NbPS in Immm, No. 71
functional: DFT-PBEsol
first-shell P bond distance (max.): 2.569 Å

HgInGaTe4 in I-4, +1.5% biaxial strain in the (001) plane
functional: PET-OMAD-S (machine-learned potential)
lowest zone-centre optic mode frequency (negative when imaginary): 39.35 cm-1